compound & symmetry & theory & result \\
\hline
TiNbAs$_2$ & P2$_1$/m & DFT (r2SCAN) & ρ 6.73 g/cm³; formation energy with respect to competing phases 69 meV per atom; cohesive energy 5.07 eV/atom; DOS at E$_F$ 0.34 per eV per atom \\
FeInTeO6 & P-421m & DFT (r2SCAN) & G 88 GPa; Young modulus 228 GPa \\